Simulation summary

When a C-for-O substitution (CO) in monoclinic Ga2O3 (O site surrounded by 3 Ga atoms averaging 1.87 Å away, m_tot(q = +2) = 0 μB, m_tot(q = +1) = 1 μB, q = +2 not in its ground-state configuration) is calculated with HSE06 (remark: one charge is never the lowest (negative U); a lower electronic state was found; the host also self-traps holes; such energies were too low in their lab check), the vertical optical ionization energy, hole to the valence band, initial charge state +2 is 3.06 eV.

We ran r²SCAN+rVV10 on HfO2 + 6.25 at.% Lu + 6.25 at.% Ta (cation basis), orthorhombic Pbca, antipolar (fully relaxed Hf28Lu2Ta2O64 supercell, one special quasi-random structure) and found that its Q_Bader(Lu), mean is 2.22 e, its Q_Bader(Hf), mean is 2.73 e, its Q_Bader(Ta), mean is 3.05 e and its Q_Bader(O), mean is -1.36 e.

We ran ωB97M-V/SMD//B3LYP-D4 on the aqueous cleavage of the Hf-O bond of Hf(OH)3-OTi(OH)3 (a cluster model of doped or mixed HfO2) by HF2⁻ (3 further explicit waters, etchant at 1 mol/L, a path on which the metal first binds the new group) (remark: this method missed its lab check; includes the metal's uptake of water; the metal may hold too few waters; forms with a further bridge, which can be much lower, were left out) and found that its electronic energy of TS4 (Hf–O bond cleavage) relative to the separated reactants is -139.8 kJ/mol and its relative electronic energy of the product complex (separated reactants set to zero) is -184.7 kJ/mol.

When HfO2:Si (18.8 cat%) in the monoclinic P21/c phase (fully relaxed Hf26Si6O64 supercell, one special quasi-random structure) is calculated with r²SCAN (remark: the monoclinic phase is strongly distorted), the ε_r^S (static, mean) is 20.2, the smallest principal component of the clamped static dielectric tensor is 16.9, the intermediate principal value of the clamped static dielectric tensor is 21.2 and the maximum principal value of the clamped static dielectric tensor (constant strain) is 22.5.

We ran r²SCAN + spin-orbit coupling + a Boltzmann size-effect model on C40 TaSi2 (space group P6222) (averaged over orientations, single crystal with fully diffuse surfaces) (remark: not checked against measurements; its bulk resistivity comes from a calculation that missed its lab check) and found that its film resistivity ρ at t = 5 nm, T = 295 K is 55.6 μΩ cm, its film resistivity ρ at t = 10 nm, T = 295 K is 44.6 μΩ cm, its film resistivity ρ at t = 20 nm, T = 295 K is 38.8 μΩ cm and its film resistivity ρ at t = 50 nm, T = 295 K is 35.4 μΩ cm.

When H_i in amorphous InGaZnO4 with a low mass density of 4.75 g/cm³ (structure 2, 168 atoms per cell, E_F = E_C, μ = ½E(H2)) is calculated with DD-PBE0 (remark: a learned potential made the glass; the activation energy is too high, to judge by measurements), the E_f + E_m (lowest formation energy, long-range migration barrier), q = +1 is 1.40 eV.

When a single Rh adatom on TiN(111), with a full layer of O in the places of the next N (unreacted with the surface) is calculated with PBEsol (remark: the same calculation in r2SCAN+rVV10 missed its lab check; an idealized termination), the adatom adsorption energy vs. free atom, sign chosen so that positive means bound is 3.28 eV.

When a Si dangling bond (backed by three O) with B in place of the Si near the interface of SiO2 on Si0.75Ge0.25(110) strained to Si (at a depth of 4.3 Å in amorphous SiO2 from interface 2) is calculated with HISS (remark: one site in one model; not checked against measurements), the passivation reaction energy (negative if exothermic) exchanging atoms with α-rhombohedral B and Si (Fermi level at mid-gap of Si0.75Ge0.25) is -1.53 eV.

We ran r²SCAN on an O atom (bonded to 2 In and 1 Zn; 3.93 Å from the defect) at interstitial H (charge -1; as a hydroxyl; nearest metals In at 2.6 Å, In at 2.6 Å, Ga at 2.6 Å, In at 3.0 Å and In at 3.1 Å) in a-In–Ga–Zn–O with cation ratio In:Ga:Zn = 2:1:1 (remark: such values missed their lab check; a learned potential made the glass; it may ionize in a larger cell; metals trap two of the electrons, and in HSE06 such forms are almost never as stable as charge +1; includes a lasting rearrangement of the glass) and found that its ¹⁷O quadrupole coupling constant (C_Q) is 3.64 MHz and its EFG asymmetry parameter η is 0.87.

We ran PBEsol on Al2O3 (space group R-3c) (corundum-type structure, in shear on (0001) along [2-1-10], other stresses relaxed) (remark: the same calculation in r2SCAN missed its lab check) and found that its ideal shear strength (first maximum of the true stress) is 18.8 GPa.

When a surface Si atom (bonded to 3 O, and to O of the adsorbate; 1.3 Å below the adsorbate-free surface's top heavy atom) beside reacted benzaldehyde (inserted into a surface Si-O bond) on a-SiO2 with OH coverage of 4.1 nm⁻² (θ = 0.69 nm⁻²) is calculated with HSE06 ΔSCF on r²SCAN+rVV10 geometries (remark: its lab check passed, but had no case like this; one small patch, and a learned potential made the glass; the surface is metastable, as it has a lower form; other products may be lower), the E_B(Si 2p3/2) (adsorbate-free surface E_vac = 0, calibrated to one experimental line) is 109.00 eV and the ΔBE(Si 2p3/2) vs. the substrate peak is 0.08 eV.

We ran r²SCAN+rVV10//rev-vdW-DF2 on the reaction cyclo[CH(SiCl2)CHCHCHCH]* → cyclo[CH(SiCl)CHCHCHCH]* + Cl* on Si-terminated TiSi(210) (axes b < c < a) (remark: the same calculation in rev-vdW-DF2 missed its lab check) and found that its barrier height from the adsorbed reactant to the transition state is 0.15 eV.

When a slab model of the orthorhombic Pca21 ZrO2 (101) surface (free-standing, 8 cation layers) (polarization axis c, -3% applied biaxial strain, adsorbate-free, faces identified by their as-cleaved polarity) is calculated with PBEsol on r²SCAN+rVV10 geometries (remark: not checked against measurements; the film left that phase as it relaxed, and what it became depends on the search), the (E_slab − N·E_bulk)/(2A), with E_bulk at the same strain as the slab is 1.642 J/m², the total energy minus that of the strain-free bulk P21/c structure is 560.3 meV per cation and the vacuum level step across the film (positive-polarization side minus negative-polarization side) is 0.00 eV.

We ran transition-state theory on HSE06-D3(BJ)//r²SCAN+rVV10 with a ωB97M-V cluster correction on the reaction Si-H* + MgCp2 → Si-Mg(C5H5)* + CpH (ligand exchange on a hydrogen-ended surface) on H-passivated Si(111) with a single H on every outermost Si atom (simulation box cross-sectional area: 1.15 nm2) (remark: not checked against measurements) and found that its log10 of the rate constant (s⁻¹) for reaction from the adsorbed state at 100 °C is -11.4, its log10 of the rate constant (s⁻¹) for reaction from the adsorbed state at 200 °C is -6.3, its log10 of the rate constant (s⁻¹) for reaction from the adsorbed state at 300 °C is -2.9 and its log10 of the rate constant (s⁻¹) for reaction from the adsorbed state at 400 °C is -0.5.

We ran r²SCAN on an O atom (bonded to 1 In and 2 Ga; 2.62 Å from the defect) at interstitial H (charge -1; as H on metal; nearest metals In at 1.8 Å, In at 2.0 Å, Ga at 3.3 Å, Ga at 3.4 Å and Ga at 3.5 Å) in amorphous oxide of In and Ga in the atomic ratio 3:1 (remark: not checked against measurements; a learned potential made the glass; usually not the lowest form at this charge; includes a lasting rearrangement of the glass; without the cell's charged background, about 0.2 eV higher per unit of positive charge; with the core hole its sign may differ) and found that its O 1s BE shift (initial state only) vs. mean O BE of the defect-free film is 0.32 eV and its initial-state ΔBE(O 1s) vs. the same atom without the defect is 0.14 eV.

When the reaction 1/2 [IrCl3]2(g) + 3/2 SiH4(g) → Ir(s) + 3/2 SiCl2(g) + 3 H2(g) is calculated with RPBE//rev-vdW-DF2 (remark: this method missed its lab check, putting depositions too far uphill), the E_elec(products) − E_elec(reactants) is -1.95 eV, the free energy of reaction, ΔG_r, at 200 °C and a partial pressure of 1 bar for each gas is -3.66 eV, the free energy of reaction, ΔG_r, at 300 °C and a partial pressure of 1 bar for each gas is -3.98 eV and the free energy of reaction, ΔG_r, at 400 °C and a partial pressure of 1 bar for each gas is -4.30 eV.

When the reaction Ru(chd)(CO)3 → Ru(chd)(CO)2* + CO* (Ru(chd)(CO)3 = tricarbonyl(1,3-cyclohexadiene)ruthenium) at a full inhibitor layer of acetylacetone (enol) (bound by Hacac → C5H7O2* + ½ H2; 2.5 per nm²) on clean Ru(0001) surface (1.57 nm² of surface per supercell) is calculated with r²SCAN+rVV10 (remark: the inhibitors move aside, over an unknown barrier), the atoms-in-molecules (AIM) charge of the reacting C atom at the transition state is 0.54 e.

When Cd-doped GaN (P63mc, 2.08% of Ga sites substituted, 9.2×10²⁰ cm⁻³) (periodic neutral impurities, r2SCAN lattice of the undoped host, spin-orbit coupling neglected) is calculated with r²SCAN (remark: not checked against measurements), the free holes per dopant is 1.

When a Gd-for-Ga substitution (GdGa) in CuAu-I AlGaAs2 (chemically ordered alloy) is calculated with HSE06, the only stable charge state is 0.00 e.

When an O atom (bonded to 1 In, 1 Ga and 1 Zn; 2.95 Å from the defect) at interstitial H (charge -1; as H on metal; nearest metals Zn at 1.6 Å, In at 2.0 Å, Zn at 2.8 Å, Zn at 3.5 Å and Zn at 3.6 Å) in a-In–Ga–Zn–O with cation ratio In:Ga:Zn = 2:1:2 is calculated with r²SCAN (remark: not checked against measurements; a learned potential made the glass; usually not the lowest form at this charge; without the cell's charged background, about 0.2 eV higher per unit of positive charge; with the core hole its sign may differ), the O 1s BE shift (initial state only) vs. mean O BE of the defect-free film is -0.13 eV and the initial-state ΔBE(O 1s) vs. the same atom without the defect is -0.09 eV.

We ran HSE06 on C on Si's site next to interstitial H in 3C-SiC (space group F-43m) (in its lowest form at each charge) (remark: not checked against measurements) and found that its P_min (q = 0), lowest principal value of the elastic dipole tensor P_ij (P > 0 for expansion) is -13.6 eV, its intermediate eigenvalue of the elastic dipole tensor in charge state 0 (positive for lattice expansion) is -13.6 eV and its largest principal value of the elastic dipole tensor in charge state 0 (positive for lattice expansion) is 13.4 eV.

When tetragonal (P42/nmc) ZrO2 co-doped with Ga on 6.25% and Sc on 6.25% of the cation sites, with compensating vacancies on 3.12% of the O sites (fully relaxed Zr28Ga2Sc2O62 supercell, one special quasi-random structure) is calculated with HSE06 (remark: not checked against measurements), the average high-frequency dielectric constant ε_∞ is 4.64.

When a surface Y atom (bonded to 5 O, and to O of the adsorbate; 1.0 Å below the adsorbate-free surface's top heavy atom; one of 3 alike) beside reacted acetic acid (split into C2H3O2 (on Y) and H (on O)) on bare bixbyite Y2O3(111) (coverage 0.52 per nm²) is calculated with HSE06 ΔSCF on r²SCAN+rVV10 geometries (remark: its lab check passed, but had no case like this; other products may be lower; less sure for a transition metal in a compound), the ΔBE(Y 3d5/2) vs. the substrate peak is 0.29 eV.

We ran non-spin-polarized r²SCAN+rVV10//rev-vdW-DF2 in VASP on the reaction I2* → 2 I* on tetragonal MoSi2(112) (remark: the same calculation in rev-vdW-DF2 missed its lab check; these minima needn't be the lowest) and found that its E_TS − E_min, with min the local minimum just before the transition state is 0.046 eV and its reverse barrier height measured from the first local minimum past the saddle point is 2.065 eV.